First-principles data

According to r2SCAN+rVV10, melt-quenched amorphous GeSbTeSe (atomic ratio Ge:Sb:Te:Se = 29:19:23:29) (remark: a learned potential made the glass; this method failed its lab check; its conductivities tend to be low) has a Allen-Feldman thermal conductivity at 300 K of 0.158 W/(m K) and a thermal diffusivity at 300 K of 0.120 mm²/s. At the r2SCAN+rVV10 level, melt-quenched amorphous GeSbTeS (atomic ratio Ge:Sb:Te:S = 25:5:53:17) (remark: a learned potential made the glass; this method failed its lab check; its conductivities tend to be low) shows a Allen-Feldman thermal conductivity at 300 K of 0.127 W/(m K) and a thermal diffusivity at 300 K of 0.105 mm²/s. At the r2SCAN+rVV10 level, melt-quenched amorphous Zn–Ga–In–O (30.9 at.% Zn, 12 at.% Ga, 3.2 at.% In and 53.8 at.% O) (remark: a learned potential made the glass; this method failed its lab check; its conductivities tend to be low) shows a Allen-Feldman thermal conductivity at 300 K of 0.765 W/(m K) and a thermal diffusivity at 300 K of 0.291 mm²/s. At the r2SCAN+rVV10 level, melt-quenched amorphous La–Si–Al–Zr–O (23.1 at.% La, 8.3 at.% Si, 4.2 at.% Al, 2.3 at.% Zr and 62.1 at.% O) (remark: a learned potential made the glass; this method failed its lab check; its conductivities tend to be low) shows a Allen-Feldman thermal conductivity at 300 K of 0.682 W/(m K) and a thermal diffusivity at 300 K of 0.323 mm²/s. At the r2SCAN+rVV10 level, melt-quenched amorphous La–Al–Ti–Nb–O (22.4 at.% La, 8.3 at.% Al, 4.2 at.% Ti, 3 at.% Nb and 62 at.% O) (remark: a learned potential made the glass; this method failed its lab check; its conductivities tend to be low) shows a Allen-Feldman thermal conductivity at 300 K of 0.753 W/(m K) and a thermal diffusivity at 300 K of 0.343 mm²/s. At the r2SCAN+rVV10 level, melt-quenched amorphous GeSiTe (atomic ratio Ge:Si:Te = 38:27:35) (remark: a learned potential made the glass; this method failed its lab check; its conductivities tend to be low) shows a Allen-Feldman thermal conductivity at 300 K of 0.175 W/(m K) and a thermal diffusivity at 300 K of 0.130 mm²/s. At the r2SCAN+rVV10 level, melt-quenched amorphous GeTeS (atomic ratio Ge:Te:S = 8:9:83) (remark: a learned potential made the glass; this method failed its lab check; its conductivities tend to be low) shows a Allen-Feldman thermal conductivity at 300 K of 0.153 W/(m K) and a thermal diffusivity at 300 K of 0.115 mm²/s. At the r2SCAN+rVV10 level, amorphous Hf60Zr28Al12 oxide (remark: a learned potential made the glass; this method failed its lab check; its conductivities tend to be low) shows a Allen-Feldman thermal conductivity at 300 K of 0.900 W/(m K) and a thermal diffusivity at 300 K of 0.349 mm²/s. At the r2SCAN+rVV10 level, melt-quenched amorphous GeSbSe (atomic ratio Ge:Sb:Se = 13:7:80) (remark: a learned potential made the glass; this method failed its lab check; its conductivities tend to be low) shows a Allen-Feldman thermal conductivity at 300 K of 0.132 W/(m K) and a thermal diffusivity at 300 K of 0.102 mm²/s. According to r2SCAN+rVV10, melt-quenched amorphous Si2Te3 (remark: a learned potential made the glass; this method failed its lab check; its conductivities tend to be low) has a Allen-Feldman thermal conductivity at 300 K of 0.128 W/(m K) and a thermal diffusivity at 300 K of 0.116 mm²/s. At the r2SCAN+rVV10 level, melt-quenched amorphous Si–Ca–Al–O (17.5 at.% Si, 15.9 at.% Ca, 6.3 at.% Al and 60.3 at.% O) (remark: a learned potential made the glass; this method failed its lab check; its conductivities tend to be low) shows a Allen-Feldman thermal conductivity at 300 K of 0.846 W/(m K) and a thermal diffusivity at 300 K of 0.415 mm²/s. According to r2SCAN+rVV10, melt-quenched amorphous Bi–Nb–Al–O (22.9 at.% Bi, 9.1 at.% Nb, 4.4 at.% Al and 63.6 at.% O) (remark: a learned potential made the glass; this method failed its lab check; its conductivities tend to be low) has a Allen-Feldman thermal conductivity at 300 K of 0.542 W/(m K) and a thermal diffusivity at 300 K of 0.265 mm²/s. At the r2SCAN+rVV10 level, non-crystalline As5Te78S11Se6 (remark: a learned potential made the glass; this method failed its lab check; its conductivities tend to be low) shows a Allen-Feldman thermal conductivity at 300 K of 0.141 W/(m K) and a thermal diffusivity at 300 K of 0.122 mm²/s. At the r2SCAN+rVV10 level, melt-quenched amorphous Si–K–P–O (20.5 at.% Si, 11.4 at.% K, 6.1 at.% P and 62 at.% O) (remark: a learned potential made the glass; this method failed its lab check; its conductivities tend to be low) shows a Allen-Feldman thermal conductivity at 300 K of 0.562 W/(m K) and a thermal diffusivity at 300 K of 0.333 mm²/s. At the r2SCAN+rVV10 level, amorphous Hf95La5 oxide (remark: a learned potential made the glass; this method failed its lab check; its conductivities tend to be low) shows a Allen-Feldman thermal conductivity at 300 K of 0.832 W/(m K) and a thermal diffusivity at 300 K of 0.333 mm²/s. According to r2SCAN+rVV10, melt-quenched amorphous GeAsS (atomic ratio Ge:As:S = 29:34:37) (remark: a learned potential made the glass; this method failed its lab check; its conductivities tend to be low) has a Allen-Feldman thermal conductivity at 300 K of 0.194 W/(m K) and a thermal diffusivity at 300 K of 0.130 mm²/s.